First-principles data

LaCrC in P4/nmm was studied in r2SCAN+rVV10, where its layer thickness between outermost nuclei equals 5.23 Å, its layer strain when freed equals 0.2 %, its layer spacing in the crystal equals 9.17 Å and its shortest contact between layers equals 4.54 Å.